First-principles data

## BaP4Te2 (Pnma, no. 62), at 600 K
r2SCAN+rVV10 results
50% quantile of the κL-weighted phonon frequency distribution: 68 cm⁻¹
90% quantile of the κL-weighted phonon frequency distribution: 188 cm⁻¹

## Na2ZnGe2S6 (Cc, no. 9), at 300 K
DFT (r2SCAN) results
50% quantile of the κL-weighted phonon frequency distribution: 26 cm⁻¹
90% quantile of the κL-weighted phonon frequency distribution: 116 cm⁻¹

## perovskite NaOsO3, at 600 K
DFT (r2SCAN) results
50% quantile of the κL-weighted phonon frequency distribution: 85 cm⁻¹
90% quantile of the κL-weighted phonon frequency distribution: 263 cm⁻¹

## CsSc5S8 (C2/m, no. 12), at 600 K
DFT (r2SCAN) results
50% quantile of the κL-weighted phonon frequency distribution: 84 cm⁻¹
90% quantile of the κL-weighted phonon frequency distribution: 212 cm⁻¹